First-principles data

At the ωB97X-D3(BJ) level, the reactant complex of the gas-phase oxidative addition Rh(C2H4)(acac) + NH3 → RhH(C2H4)(acac)(NH2) (singlet; acac: acetylacetonate) shows a scissile N–H bond distance of 1.02 Å, a MBO of the N–H bond that breaks in the reaction of 0.96, a Rh-N bond distance (bond that forms during the reaction) of 2.08 Å, a Mayer bond index of the Rh-N bond that the reaction creates of 0.49, a Rh-H bond distance (bond that forms during the reaction) of 2.55 Å and a Mayer bond index of the Rh-H bond that the reaction creates of 0.00.
According to ωB97X-D3(BJ), the transition state of the gas-phase oxidative addition Pt(CH3)2(cod) + NH3 → PtH(CH3)2(NH2)(cod) (singlet path; cod: 1,5-cyclooctadiene) has a distance between the N and H atoms of the bond being broken of 1.60 Å, an order of the breaking nitrogen-hydrogen bond from Mayer analysis of 0.31, a forming Pt–N bond length of 2.13 Å, a Mayer bond order of the incipient Pt···N bond of 0.54, a forming Pt–H bond length of 1.57 Å and a Mayer bond order of the incipient Pt···H bond of 0.70.
At the ωB97X-D3(BJ) level, the gas-phase oxidative addition Ru(chd)(CO)2 + NH3 → RuH(NH2)(chd)(CO)2 (chd: 1,3-cyclohexadiene) shows a separation in the product of the nitrogen and hydrogen atoms whose bond was cleaved of 2.37 Å, a MBO of the broken N–H bond in the product of 0.06, a Ru-N distance in the product (new bond) of 1.93 Å, a Mayer bond order of the product's new ruthenium–nitrogen bond of 0.89, a Ru-H distance in the product (new bond) of 1.58 Å and a Mayer bond order of the product's new ruthenium–hydrogen bond of 0.85.
According to ωB97X-D3(BJ), the gas-phase oxidative addition of NH₃ to PtCl₂(CO) to form PtH(NH₂)Cl₂(CO) has a separation in the product of the nitrogen and hydrogen atoms whose bond was cleaved of 2.82 Å, a MBO of the broken N–H bond in the product of 0.09, a Pt-N distance in the product (new bond) of 1.90 Å, a Mayer bond order of the product's new platinum–nitrogen bond of 0.99, a Pt-H distance in the product (new bond) of 1.52 Å and a Mayer bond order of the product's new platinum–hydrogen bond of 0.89.
At the ωB97X-D3(BJ) level, the transition state of the gas-phase oxidative addition Pt(CH3)2 + NH3 → PtH(CH3)2(NH2) (singlet path) shows a distance between the N and H atoms of the bond being broken of 1.58 Å, an order of the breaking nitrogen-hydrogen bond from Mayer analysis of 0.31, a forming Pt–N bond length of 2.02 Å, a Mayer bond order of the incipient Pt···N bond of 0.74, a forming Pt–H bond length of 1.58 Å and a Mayer bond order of the incipient Pt···H bond of 0.69.
According to ωB97X-D3(BJ), gaseous NHCl (name: chlorohydridonitrogen) has a nitrogen–hydrogen distance of 1.028 Å, a nitrogen–chlorine distance of 1.664 Å and a Cl–N–H valence angle of 103 deg.
At the ωB97X-D3(BJ) level, the encounter complex of Co(CH$_2$CHCH$_2$)(CO)$_2$ and NH$_3$ en route to the oxidative-addition product CoH(CH$_2$CHCH$_2$)(NH$_2$)(CO)$_2$ in the gas phase (multiplicity = 1) shows a scissile N–H bond distance of 1.01 Å, a MBO of the N–H bond that breaks in the reaction of 0.98, a Co-N bond distance (bond that forms during the reaction) of 2.15 Å, a Mayer bond index of the Co-N bond that the reaction creates of 0.27, a Co-H bond distance (bond that forms during the reaction) of 2.68 Å and a Mayer bond index of the Co-H bond that the reaction creates of 0.00.
At the PBE0-D3(BJ) level, gaseous NHBr2 shows a N-L bond length (L bound through H) of 1.019 Å, a N-L bond length (L bound through Br) of 1.891 Å, an intrinsic atomic orbital (IAO) charge of the central N atom of -0.56 e and a Bader partial charge on the N centre of -0.69 e.
At the ωB97X-D3(BJ) level, the encounter complex of RhH(CO)$_3$ and NH$_3$ en route to the oxidative-addition product RhH$_2$(NH$_2$)(CO)$_3$ in the gas phase (multiplicity = 1) shows a scissile N–H bond distance of 1.01 Å, a MBO of the N–H bond that breaks in the reaction of 0.98, a Rh-N bond distance (bond that forms during the reaction) of 2.25 Å, a Mayer bond index of the Rh-N bond that the reaction creates of 0.32, a Rh-H bond distance (bond that forms during the reaction) of 2.78 Å and a Mayer bond index of the Rh-H bond that the reaction creates of 0.00.
According to ωB97X-D3(BJ), the transition state of the gas-phase oxidative addition Ir(Me-amd)(CO) + NH3 → IrH(Me-amd)(NH2)(CO) (singlet path; Me-amd: N,N'-dimethylacetamidinate) has a distance between the N and H atoms of the bond being broken of 1.51 Å, an order of the breaking nitrogen-hydrogen bond from Mayer analysis of 0.36, a forming Ir–N bond length of 2.06 Å, a Mayer bond order of the incipient Ir···N bond of 0.69, a forming Ir–H bond length of 1.60 Å and a Mayer bond order of the incipient Ir···H bond of 0.72.
At the ωB97X-D3(BJ) level, the reactant complex of the gas-phase oxidative addition Ir(EtCp) + NH3 → IrH(EtCp)(NH2) (triplet multiplicity) shows a scissile N–H bond distance of 1.02 Å, a MBO of the N–H bond that breaks in the reaction of 0.96, an Ir-N bond distance (bond that forms during the reaction) of 2.14 Å, a Mayer bond index of the Ir-N bond that the reaction creates of 0.52, an Ir-H bond distance (bond that forms during the reaction) of 2.67 Å and a Mayer bond index of the Ir-H bond that the reaction creates of 0.00.
According to ωB97X-D3(BJ), the transition state of the gas-phase oxidative addition Rh(EtCp)(CO) + NH3 → RhH(EtCp)(NH2)(CO) (on the S = 0 spin surface) has a distance between the N and H atoms of the bond being broken of 1.53 Å, an order of the breaking nitrogen-hydrogen bond from Mayer analysis of 0.39, a forming Rh–N bond length of 2.08 Å, a Mayer bond order of the incipient Rh···N bond of 0.57, a forming Rh–H bond length of 1.57 Å and a Mayer bond order of the incipient Rh···H bond of 0.58.